Simulation summary

crystal; symmetry; method; formation energy [eV per atom]
tetragonal TaIrGe; P-42m; GAM; 0.04